Calculated properties

AM05 gives hexagonal Co3 Cu1 in P6₃/mmc, no. 194 an average volume per atom of 10.5 Å^3/atom.

DFT (PBEsol) gives tetragonal Fe2 Nb3 W1 in P4/mmm, no. 123 (ferromagnetic) a density of states within about 0.4 eV of the Fermi energy of 0.889 states/eV per atom, an electron spin polarization in an energy window around EF of 27.30 % and a largest atomic spin magnetic moment of 1.084 μ_B.

LAK predicts that RuIrCo in P3m1 (at 12 GPa) (remark: doubtful) has an average volume per atom of 13.1 Å^3/atom.

Hartree-Fock predicts that rhombohedral Al1 O3 Ti1 in R3m, no. 160 has an energy at which optical absorption first reaches 10 per micrometre of 14.57 eV, a 589 nm reflectivity of 5.084 %, an index of refraction n for 589 nm light of 1.582, a k at 589 nm of 0.000, an index of refraction n for 193 nm light of 1.622 and a k at 193 nm of 0.000.

DFT (PBEsol) gives monoclinic In3 Ni1 Pt1 in P2/m, no. 10 an average volume per atom of 18.7 Å^3/atom.

DFT (LDA) predicts that tetragonal Ce2 Pt4 Sn3 Zn1 in P4̄m2, no. 115 (remark: doubtful: it includes the strain energy of another functional's geometry) has a formation energy per atom of -0.72 eV/atom.

DFT (r2SCAN) gives monoclinic Cu9 Ir2 Ni3 Pt1 in Cm, no. 8 (remark: doubtful) an average volume per atom of 12.2 Å^3/atom.

DFT (PBEsol) predicts that tetragonal Co1 Pt1 Si2 Sr2 in P4̄m2, no. 115 has a formation energy per atom of -0.64 eV/atom.

B3LYP gives monoclinic Pb2 S1 Sn1 Sr1 Te3 in Pm, no. 6 (under uniaxial strain of -1% in the [100] direction) a computed bandgap energy of 1.52 eV.

DFT (PBEsol) predicts that orthorhombic Co1 Pd1 in Pmma, no. 51 ((001) in-plane biaxial strain of +3%, no out-of-plane cell relaxation) has a density of states within about 0.2 eV of the Fermi energy of 1.211 states/eV per atom, a mean Fermi speed of 2.477 10⁵ m/s, an electron spin polarization in an energy window around EF of -77.08 %, a largest atomic spin magnetic moment of 1.959 μ_B, a magnetocrystalline anisotropy energy (positive for an easy axis) of 0.013 meV per atom and a MAE density (easy axis if positive) of 0.159 MJ/m³. Experiment gives unstrained Co1 Pd1 (phase not stated) an ordered moment of 1.97 μB (for Co, neutron diffraction).

vdW-DF2 gives tetragonal Ag2 Al1 B1 Se4 in I4̄, no. 82 an electron band mass of 0.12 m_e.

WC predicts that tetragonal Al1 In1 Ir2 Mg2 Ti2 in P4̄m2, no. 115 (+0.5% (001) biaxial strain) has a hole eff. mass (directional harmonic avg.) of 0.683 m_e.

mBEEF predicts that monoclinic BiP (bismuth monophosphide) in C2/m, no. 12 (under 0.5 GPa) has a computed bandgap energy of 0.00 eV.

optPBE-vdW gives monoclinic Ag1 Al8 Ir1 Pt4 in P2/m, no. 10 a formation energy per atom of -0.83 eV/atom.

DFT (LDA) predicts that Cr3Ge in Fm-3m (-0.5% biaxial strain in the (111) plane) has a net magnetization of 0.00 μB per atom.

MACE-MPA-0 (machine-learned potential) predicts that rhombohedral Pb7 S5 Se1 Te1 in R3m, no. 160 has an average volume per atom of 28.8 Å^3/atom.